First-principles data

When CsLa2CuSe4 [Cmcm] is calculated with r2SCAN+rVV10, the magnetic moment is 0.0 μB per atom.

When the (221) surface of tetragonal Sm2ErGa2 [P4/mbm] is calculated with DFT-r2SCAN, the surface energy is 1.3 J/m².

We ran DFT-r2SCAN on NaAlTe2 [I4/mcm] and found that its density is 4.30 g/cm³, its energy above competing phases is 12 meV/atom and its cohesive energy is 3.13 eV/atom.

When the (11-21) surface of hexagonal TbMgGa [P-62m] is calculated with DFT-r2SCAN, the adsorption energy of whole H2 in r2SCAN is -0.21 eV.

We ran DFT-r2SCAN on the (10-11) surface of hexagonal Zr2GaN [P63/mmc] and found that its work function is 3.8 eV.

We ran r2SCAN+U on orthorhombic Ba2Fe6O11 [Pnnm] and found that its density is 4.88 g/cm³ and its energy above competing phases is 10 meV/atom.

We ran DFT-HSE06 on Cu2SiSeS2 [Cmc21] and found that its theoretical band gap is 2.2 eV.

When Cu2InGaS4 [I-42m] is calculated with DFT-r2SCAN, the density is 4.60 g/cm³, the energy above competing phases is 3 meV/atom and the cohesive energy is 3.78 eV/atom.

We ran DFT-r2SCAN on 312 MAX phase Hf3SnC2 and found that its formation energy is -0.9 eV per atom.

When monoclinic Mg2ZnTe3 [Cc] is calculated with DFT-r2SCAN, the volume is 32 Å³ per atom.

We ran the study of a defect (r2SCAN, against HSE06's band edges) on V on Al's site in GaAlAsP [R3m] and found that its defect's formation energy in mid-gap, under the growth that favours it is 1.55 eV.

When the (102) surface of orthorhombic Rb2FeO4 [Pnma] is calculated with DFT-r2SCAN, the surface energy is 0.3 J/m².